DFT results

Compound  Space group  System  Functional  Result
Mg2Br3Cl  -  sheet  GLLB-SC  harmonic mean of the directional hole effective masses 0.838 m_0
ordered In0.5Ga0.5Se  P-6m2, no. 187  ε_biax = -0.8% in the (0001) plane  PBE+D3(BJ)  calculated energy band gap 0.6 eV